Calculated properties

InGeTe$_3$ (No. 11)
functional: r2SCAN+rVV10
Im ε$_{inter}$ at ħω = 0.5 eV: 19
Im ε$_{inter}$ at ħω = 0.75 eV: 15
Im ε$_{inter}$ at ħω = 1 eV: 15
Im ε$_{inter}$ at ħω = 1.25 eV: 15
Im ε$_{inter}$ at ħω = 1.5 eV: 12
Im ε$_{inter}$ at ħω = 2 eV: 15

Ba$_2$Au$_4$In$_3$Bi intermetallic (No. 115)
functional: r²SCAN
Im ε$_{inter}$ at ħω = 0.5 eV: 108
Im ε$_{inter}$ at ħω = 0.75 eV: 53
Im ε$_{inter}$ at ħω = 1 eV: 38
Im ε$_{inter}$ at ħω = 1.25 eV: 29
Im ε$_{inter}$ at ħω = 1.5 eV: 24
Im ε$_{inter}$ at ħω = 2 eV: 16

LaScIr intermetallic (No. 62)
functional: r²SCAN
Im ε$_{inter}$ at ħω = 3 eV: 13
Im ε$_{inter}$ at ħω = 5 eV: 10

Ti$_2$RhIr$_5$ intermetallic (No. 38)
functional: r²SCAN
Im ε$_{inter}$ at ħω = 3 eV: 35
Im ε$_{inter}$ at ħω = 5 eV: 10

Y6RuTe2 (P-62m)
functional: r2SCAN+rVV10
Im ε$_{inter}$ at ħω = 3 eV: 10
Im ε$_{inter}$ at ħω = 5 eV: 7.2

MgRhSn (P4/nmm)
functional: r²SCAN
Im ε$_{inter}$ at ħω = 0.5 eV: 28
Im ε$_{inter}$ at ħω = 0.75 eV: 19
Im ε$_{inter}$ at ħω = 1 eV: 21
Im ε$_{inter}$ at ħω = 1.25 eV: 21
Im ε$_{inter}$ at ħω = 1.5 eV: 19
Im ε$_{inter}$ at ħω = 2 eV: 18

IrAuSn$_4$ intermetallic (No. 123)
functional: r²SCAN
Im ε$_{inter}$ at ħω = 3 eV: 16
Im ε$_{inter}$ at ħω = 5 eV: 9.2

Y3Rh2Sn7 (Cmmm)
functional: r²SCAN
Im ε$_{inter}$ at ħω = 0.5 eV: 56
Im ε$_{inter}$ at ħω = 0.75 eV: 31
Im ε$_{inter}$ at ħω = 1 eV: 26
Im ε$_{inter}$ at ħω = 1.25 eV: 27
Im ε$_{inter}$ at ħω = 1.5 eV: 27
Im ε$_{inter}$ at ħω = 2 eV: 23

gold zinc germanide (Au$_6$ZnGe$_2$) (No. 12)
functional: r²SCAN
Im ε$_{inter}$ at ħω = 0.5 eV: 78
Im ε$_{inter}$ at ħω = 0.75 eV: 60
Im ε$_{inter}$ at ħω = 1 eV: 50
Im ε$_{inter}$ at ħω = 1.25 eV: 36
Im ε$_{inter}$ at ħω = 1.5 eV: 32
Im ε$_{inter}$ at ħω = 2 eV: 21

Fe$_2$Ir$_3$Zn intermetallic (No. 123)
functional: r²SCAN
Im ε$_{inter}$ at ħω = 3 eV: 23
Im ε$_{inter}$ at ħω = 5 eV: 7.8

PdAgZn$_{14}$ intermetallic (No. 123)
functional: r²SCAN
Im ε$_{inter}$ at ħω = 3 eV: 11
Im ε$_{inter}$ at ħω = 5 eV: 3.5

PtCuAu2 (P4/mmm)
functional: r²SCAN
Im ε$_{inter}$ at ħω = 3 eV: 11
Im ε$_{inter}$ at ħω = 5 eV: 5.3